Computed values

Task: estimate the PBEsol on HSE06 geometries result for a Cu-on-Si substitution in quartz (SiO2) in P3221, #154 (charge -1, spin 1, about C2 symmetry, nucleus: Cu with 4 O at 1.81 to 1.82 Å, part of the defect and with the most spin).
Answer: net spin within the atom's Voronoi cell 0.975 electrons

Q: What does HSE06 give for a Fe-on-Hf substitution in monoclinic HfO2 in P21/c, #14 (charge +2, spin 3, about C1 symmetry, nucleus: Hf with 7 O at 2.02 to 2.23 Å, 3.91 Å from the atom with the most spin) (remark: a lower, rearranged state exists)?
A: The net spin within the atom's Voronoi cell is -0.019 electrons, the l = 0 projected spin population in the atom's PAW sphere is -0.001 electrons, the atomic p spin population ρp (PAW sphere) is -0.001 electrons and the d-projected spin magnetization within the atom's PAW sphere is -0.019 electrons.

Q: What does DD-PBE0 on HSE06 geometries give for Ga on Si's site in 4H-SiC in P63mc (4H polytype, charge 0, spin 1/2, on the hexagonal site of Si, about C1 symmetry, nucleus: Si with 4 C at 1.85 to 1.89 Å, 1.85 Å from the atom with the most spin)?
A: The net spin within the atom's Voronoi cell is 0.001 electrons.

Q: What does r2SCAN on HSE06 geometries give for interstitial B in Si (charge 0, spin 1/2, about Cs symmetry, nucleus: Si with 4 Si at 2.32 to 2.35 Å, 6.67 Å from the atom with the most spin) (remark: this charge is never the stable one)?
A: The net spin within the atom's Voronoi cell is 0.020 electrons.